compound	system	theory	remark	average defect-induced change in the initial-state O 1s binding energy of the same atoms [eV]
amorphous InGaZnO4	10 non-hydroxyl O atoms (those within 4 Å of the defect) at interstitial H (charge +1; as a hydroxyl; nearest metals In at 2.6 Å, Ga at 2.7 Å, Zn at 2.7 Å, Zn at 2.8 Å and Ga at 3.0 Å)	r²SCAN	not checked against measurements; a learned potential made the glass; without the cell's charged background, about 0.2 eV higher per unit of positive charge	0.11